Crystal & Space group & Case & Functional & Remark & Electron work function [eV] \\
\hline
TaW$_2$S$_6$ & #8 & isolated sheet, 1-layer-thick film & HSE06+D3(BJ) & - & 5.92 \\
In$_3$Ga$_2$Sn$_2$ & #12 & (110) slab, 9.1 Å thin film & HSE06 & doubtful & 3.90 \\